Ca5MgTe4S2 (space group C2/m); r²SCAN (remark: doubtful: the cell and its end members may not have kept one structure); energy of mixing from Ca5MgS6 and Ca5MgTe6 in the C2/m structure 52.56 meV/atom